Simulation summary

When substitutional Ag on the Hg site in Mg2HgSe3 in #9 is calculated with r2SCAN+rVV10, against HSE06's band edges, the acceptor CTL w.r.t. VBM is 0.89 eV, the deepest defect transition level, from the nearer of the VBM and CBM is 0.89 eV, the defect emission peak energy is 1.03 eV and the classical capture barrier is 0.97 eV.
When interstitial N in rock-salt PbSe in Fm-3m is calculated with a hydrogen-like model (on r2SCAN+rVV10's band mass) (remark: a hydrogen-like estimate), the acceptor CTL w.r.t. VBM is 0.00 eV and the deepest defect transition level, from the nearer of the VBM and CBM is 0.00 eV.
When interstitial F in Cu2ZnGeTe4 in I-4 is calculated with a hydrogen-like model (on r2SCAN's band mass) (remark: a hydrogen-like estimate), the acceptor CTL w.r.t. VBM is 0.02 eV and the deepest defect transition level, from the nearer of the VBM and CBM is 0.02 eV.
We ran r2SCAN, against HSE06's band edges on the O interstitial in GaAlAsP in #160 and found that its acceptor CTL w.r.t. VBM is 1.34 eV and its deepest defect transition level, from the nearer of the VBM and CBM is 0.75 eV.
When Ge on Te's site in TeSe3O in P1 is calculated with r2SCAN+rVV10, against HSE06's band edges, the acceptor CTL w.r.t. VBM is 0.99 eV and the deepest defect transition level, from the nearer of the VBM and CBM is 0.85 eV.
We ran r2SCAN, against HSE06's band edges on substitutional Nd on the Zr site in ZrSnO4 in #65 and found that its acceptor CTL w.r.t. VBM is 0.68 eV and its deepest defect transition level, from the nearer of the VBM and CBM is 0.68 eV.
When substitutional Cu on the Hg site in MgHgTe2 in #160 is calculated with r2SCAN+rVV10, against HSE06's band edges, the acceptor CTL w.r.t. VBM is 0.15 eV and the deepest defect transition level, from the nearer of the VBM and CBM is 0.15 eV.
When Sn on Sb's site in BiSb7Te12 in C2/m is calculated with a hydrogen-like model (on r2SCAN+rVV10's band mass) (remark: a hydrogen-like estimate), the acceptor CTL w.r.t. VBM is 0.00 eV and the deepest defect transition level, from the nearer of the VBM and CBM is 0.00 eV.
We ran r2SCAN+rVV10, against HSE06's band edges on Ag on Pb's site in Pb2Ti3O8 in C2/m and found that its acceptor CTL w.r.t. VBM is 0.50 eV and its deepest defect transition level, from the nearer of the VBM and CBM is 0.50 eV.
When substitutional Sb on the Se site in Ag2SiSe3 in #36 is calculated with r2SCAN+rVV10, against HSE06's band edges, the acceptor CTL w.r.t. VBM is 0.90 eV and the deepest defect transition level, from the nearer of the VBM and CBM is 0.58 eV.
When substitutional Ni on the Si site in Ca3Si2P4 in #14 is calculated with r2SCAN, against HSE06's band edges, the acceptor CTL w.r.t. VBM is 0.49 eV and the deepest defect transition level, from the nearer of the VBM and CBM is 0.49 eV.
We ran a hydrogen-like model (on r2SCAN's band mass) on substitutional C on the P site in CuAu-type InGaP2 (remark: a hydrogen-like estimate) and found that its acceptor CTL w.r.t. VBM is 0.04 eV and its deepest defect transition level, from the nearer of the VBM and CBM is 0.04 eV.